compound  symmetry  method  result
ordered Mg0.5Zn0.5Te  Pmn21  r²SCAN+rVV10 and r²SCAN  11 component of the elastic stiffness tensor in Voigt notation 72.8 GPa; 12 component of the elastic stiffness tensor in Voigt notation 23.5 GPa; 13 component of the elastic stiffness tensor in Voigt notation 35.9 GPa; 22 component of the elastic stiffness tensor in Voigt notation 73.9 GPa; 23 component of the elastic stiffness tensor in Voigt notation 38.8 GPa; 33 component of the elastic stiffness tensor in Voigt notation 59.9 GPa
MnZn2Te3  Cc  r²SCAN+rVV10 and PBEsol+U  46 component of the elastic stiffness tensor in Voigt notation -6.4 GPa
AlGaMgSe4  I-4  r²SCAN+rVV10 and r²SCAN  11 component of the elastic stiffness tensor in Voigt notation 58.8 GPa; 12 component of the elastic stiffness tensor in Voigt notation 26.0 GPa; 13 component of the elastic stiffness tensor in Voigt notation 35.1 GPa; 33 component of the elastic stiffness tensor in Voigt notation 56.5 GPa; 44 component of the elastic stiffness tensor in Voigt notation 33.6 GPa; 66 component of the elastic stiffness tensor in Voigt notation 27.0 GPa
HgCd2SeS2  Cmc21  r²SCAN+rVV10 and r²SCAN  44 component of the elastic stiffness tensor in Voigt notation 12.3 GPa; 55 component of the elastic stiffness tensor in Voigt notation 12.0 GPa; 66 component of the elastic stiffness tensor in Voigt notation 13.4 GPa
MoLaO4Br  Pc  r2SCAN meta-GGA  46 component of the elastic stiffness tensor in Voigt notation 0.0 GPa
BaCaMgSb2  Cmc21  r²SCAN+rVV10 and r²SCAN  11 component of the elastic stiffness tensor in Voigt notation 83.5 GPa; 12 component of the elastic stiffness tensor in Voigt notation 34.0 GPa; 13 component of the elastic stiffness tensor in Voigt notation 21.0 GPa; 22 component of the elastic stiffness tensor in Voigt notation 70.1 GPa; 23 component of the elastic stiffness tensor in Voigt notation 14.6 GPa; 33 component of the elastic stiffness tensor in Voigt notation 58.8 GPa
gamma-barium pentafluoroaluminate  P21  r2SCAN meta-GGA  46 component of the elastic stiffness tensor in Voigt notation 3.8 GPa
MgBiO3  R3  r2SCAN meta-GGA  11 component of the elastic stiffness tensor in Voigt notation 218 GPa; 12 component of the elastic stiffness tensor in Voigt notation 104 GPa; 13 component of the elastic stiffness tensor in Voigt notation 71.5 GPa; 33 component of the elastic stiffness tensor in Voigt notation 187 GPa; 44 component of the elastic stiffness tensor in Voigt notation 59.5 GPa; 14 component of the elastic stiffness tensor in Voigt notation 5.2 GPa
Co3MnS4  P-43m  r²SCAN+U and HSE06  11 component of the elastic stiffness tensor in Voigt notation 73.1 GPa; 12 component of the elastic stiffness tensor in Voigt notation 20.0 GPa; 44 component of the elastic stiffness tensor in Voigt notation 22.7 GPa
InGe2NbO8  I-4m2  r2SCAN meta-GGA  11 component of the elastic stiffness tensor in Voigt notation 366 GPa; 12 component of the elastic stiffness tensor in Voigt notation 94.9 GPa; 13 component of the elastic stiffness tensor in Voigt notation 149 GPa; 33 component of the elastic stiffness tensor in Voigt notation 445 GPa; 44 component of the elastic stiffness tensor in Voigt notation 76.4 GPa; 66 component of the elastic stiffness tensor in Voigt notation 41.6 GPa
Ag2ZnSiO4  Pc  r2SCAN meta-GGA  11 component of the elastic stiffness tensor in Voigt notation 151 GPa; 12 component of the elastic stiffness tensor in Voigt notation 100 GPa; 13 component of the elastic stiffness tensor in Voigt notation 112 GPa; 22 component of the elastic stiffness tensor in Voigt notation 115 GPa; 23 component of the elastic stiffness tensor in Voigt notation 95.0 GPa; 33 component of the elastic stiffness tensor in Voigt notation 170 GPa
V4CrCuO12  C2  r²SCAN+U and HSE06  44 component of the elastic stiffness tensor in Voigt notation 28.9 GPa; 55 component of the elastic stiffness tensor in Voigt notation 34.7 GPa; 66 component of the elastic stiffness tensor in Voigt notation 46.0 GPa; 15 component of the elastic stiffness tensor in Voigt notation -1.2 GPa; 25 component of the elastic stiffness tensor in Voigt notation -5.5 GPa; 35 component of the elastic stiffness tensor in Voigt notation -2.5 GPa
Ga4GeSb2Se  I-42m  r²SCAN+rVV10 and r²SCAN  11 component of the elastic stiffness tensor in Voigt notation 89.5 GPa; 12 component of the elastic stiffness tensor in Voigt notation 42.8 GPa; 13 component of the elastic stiffness tensor in Voigt notation 41.3 GPa; 33 component of the elastic stiffness tensor in Voigt notation 91.0 GPa; 44 component of the elastic stiffness tensor in Voigt notation 43.6 GPa; 66 component of the elastic stiffness tensor in Voigt notation 45.2 GPa
MgSr2As2  Cmc21  r²SCAN+rVV10 and r²SCAN  11 component of the elastic stiffness tensor in Voigt notation 98.4 GPa; 12 component of the elastic stiffness tensor in Voigt notation 27.1 GPa; 13 component of the elastic stiffness tensor in Voigt notation 27.3 GPa; 22 component of the elastic stiffness tensor in Voigt notation 74.8 GPa; 23 component of the elastic stiffness tensor in Voigt notation 30.9 GPa; 33 component of the elastic stiffness tensor in Voigt notation 59.9 GPa
N-phase sodium niobate  -  r2SCAN meta-GGA  11 component of the elastic stiffness tensor in Voigt notation 220 GPa; 12 component of the elastic stiffness tensor in Voigt notation 78.9 GPa; 13 component of the elastic stiffness tensor in Voigt notation 69.3 GPa; 33 component of the elastic stiffness tensor in Voigt notation 200 GPa; 44 component of the elastic stiffness tensor in Voigt notation 41.1 GPa; 14 component of the elastic stiffness tensor in Voigt notation 21.9 GPa
MgAg2SiSe4  I-42m  r²SCAN+rVV10 and r²SCAN  11 component of the elastic stiffness tensor in Voigt notation 68.8 GPa; 12 component of the elastic stiffness tensor in Voigt notation 51.5 GPa; 13 component of the elastic stiffness tensor in Voigt notation 50.0 GPa; 33 component of the elastic stiffness tensor in Voigt notation 72.7 GPa; 44 component of the elastic stiffness tensor in Voigt notation 15.7 GPa; 66 component of the elastic stiffness tensor in Voigt notation 20.2 GPa